DFT results

Task: estimate the r2SCAN meta-GGA result for N on O's site next to a vacancy of In in bixbyite In2O3 (Ia-3) (charge +2, on the In site with 6 O at 2.13 to 2.23 Å, atom: N with 2 O at 1.26 to 1.27 Å, part of the defect).
Answer: Bader charge of N (ground state) 0.63 e

Q: What does optB88-vdW//rev-vdW-DF2 give for the elementary step *SiClOC(CH3)(CHC(CH3)(O)) → *SiOC(CH3)(CHC(CH3)(O)) + *Cl over Ru/Si-terminated RuSi(110) (CsCl type) (remark: not checked against measurements)?
A: The reaction energy (each species adsorbed separately) is 0.89 eV.

Task: estimate the r2SCAN+rVV10 result for the 180° domain wall on the (31-40) plane in wurtzite SiC (an IDB* broken by a kink at every 3.5 cells, which steps forward by shifting these kinks along, with both directions across the polar axis strained by -2%).
Answer: mean bond length of Si (inside a domain) 1.862 Å, mean bond length of Si (at the wall) 1.851 Å and mean bond length of Si (at the moving wall's transition state) 1.848 Å

Q: What does r2SCAN ΔSCF on r2SCAN+rVV10 geometries give for a surface Ga atom (bonded to 3 N, and to Cl of the adsorbate; 0.1 Å below the adsorbate-free surface's top heavy atom; one of 3 alike) beside the adsorbed product of the step HfCl4 → HfCl3* + Cl* on clean GaN(10-10) slab (adsorption density 1.01 nm⁻²) (remark: its lab check passed, but had no case like this; the product may have lower forms)?
A: The core-level Ga 2p3/2 binding-energy shift (relative to the substrate's own line) is 0.39 eV, the initial-state part of the Ga 2p3/2 shift (relative to the substrate's own line) is 0.29 eV and the final-state (screening) part of the Ga 2p3/2 shift (relative to the substrate's own line) is 0.10 eV.

Task: estimate the RPBE//r2SCAN+rVV10 result for the reaction Zn* + F* + Sn(acac)2(g) → Zn(acac)* + SnF(acac)(g) at the added Zn atom (originally bonded to 5 F) on ZnF2(110) with one added ZnF2 unit (1.65 nm² cell) (remark: not checked against measurements).
Answer: reaction energy of the ligand's uptake -0.89 eV

Q: What does r2SCAN+rVV10 give for α-cristobalite SiO2(101) hydroxylated with 4.9 single silanols per nm², with F in place of 0.6 OH per nm² (simulation cell with a 1.63 nm² cross-section parallel to the surface)?
A: The shift of the vacuum level from the unmodified surface (against the potential deep in the slab) is 0.07 eV.

Q: What does r2SCAN-D4//ωB97X-D3(BJ) give for the Rh–Br bond in gas-phase RhBr (remark: not checked against measurements; includes a large, rough spin-orbit shift; a ground state's spin is unsure; an atom's spin-orbit lowering may be too small)?
A: The bond dissociation energy at 0 K is 3.15 eV.

Task: estimate the rev-vdW-DF2 result for CO on Si-terminated h-MoSi2(10-11) (remark: this method missed its lab check on binding energies).
Answer: harmonic free energy of adsorption at 10 Pa (200 °C) -0.23 eV, harmonic free energy of adsorption at 10 Pa (300 °C) 0.01 eV and harmonic free energy of adsorption at 10 Pa (400 °C) 0.24 eV